r2SCAN ΔSCF gives an O atom (of a hydroxyl; neighbours Zn at 2.06 Å (which has 4 O), Zn at 2.07 Å (4 O), In at 2.24 Å (6 O); H at 0.969 Å; 0.97 Å from the defect) at interstitial H (charge -1; as a hydroxyl; nearest metals Zn at 2.6 Å, Zn at 2.7 Å, In at 2.7 Å, In at 2.9 Å and Zn at 3.4 Å) in amorphous InGaZnO4 (remark: a learned potential made the glass; it may ionize in a larger cell; metals trap two of the electrons, and in HSE06 such forms are almost never as stable as charge +1; without the cell's charged background, about 0.2 eV higher per unit of positive charge) an O 1s chemical shift in binding energy, referenced to the average of all O sites in the defect-free film of 1.90 eV.